Calculated properties

| compound | system | functional | remark | adsorption energy (negative if bound) [eV] | change in adsorption energy from the clean surface (positive if weaker) [eV] |
|---|---|---|---|---|---|
| CO adsorbed on Ru/Si-terminated CsCl-type RuSi(110) precovered with 6.2 CO per nm² | 0.97 nm² cell | r²SCAN+rVV10//rev-vdW-DF2 | the same calculation in rev-vdW-DF2 missed its lab check on clean surfaces | -1.54 | 0.33 |